{"formula": "BaHfSe3", "sg": "Pnma", "case": "no spin", "xc": "r2SCAN+rVV10", "calculated density [g/cm3]": 6.79, "energy of cohesion [eV atom⁻¹]": 5.35}